Computed values

When a single Cu adatom on W(1 ML, pseudomorphic)/Mo(110) is calculated with GGA-PBEsol (remark: not checked against measurements; the added element's arrangement is assumed), the hopping diffusion barrier in the easiest direction is 0.336 eV.